Computed values

[HSE06] 2H-AlN, Be_Al defect, charge 0, spin 1/2, about C3v symmetry, nucleus: Al with 4 N at 1.88 to 1.91 Å, 3.75 Å from the atom with the most spin, mean of 6 alike (remark: the isotropic part lacks core polarization): smallest-magnitude principal value of the ²⁷Al hyperfine tensor = -0.16 MHz, intermediate-magnitude principal component of A(²⁷Al) = -1.19 MHz, largest-magnitude principal component of A(²⁷Al) = -1.20 MHz
[HSE06] corundum (Al2O3), Mg_Al-F_O complex, charge -1, spin 1/2, about C1 symmetry, nucleus: Al with 5 O at 1.83 to 2.04 Å, with the most spin (remark: this charge is never the stable one; the isotropic part lacks core polarization): smallest-magnitude principal value of the ²⁷Al hyperfine tensor = 778 MHz, intermediate-magnitude principal component of A(²⁷Al) = 779 MHz, largest-magnitude principal component of A(²⁷Al) = 863 MHz